Calculated properties

Ca5Mg4(AsO4)6 [I4122, #98] | DFT-r2SCAN | bulk modulus: 105 GPa